transition-state structure for O diffusing into RuAl(110) (Al/Ru termination), most weakly held atom of an adsorbed O layer, 10.5 atoms per nm² (8 per cell), remainder left on the surface, between the shallow (≤ 2.15 Å) and deeper (2.15–4.3 Å) minima, both lowest-energy sites by rev-vdW-DF2 -> ν$_⊥$(O) (lower of two modes perpendicular to the path, fixed host) 377 1/cm, upper transverse-mode frequency of oxygen in the rigid-lattice approximation 572 1/cm